DFT results

tetragonal ScMg2Zr2 (space group #139) | r2SCAN | optical absorption per unit volume of a small spherical particle in water between 400 and 700 nm: 15 μm²/μm³ | optical absorption per unit volume of a small spherical particle in water between 700 and 1350 nm: 4.6 μm²/μm³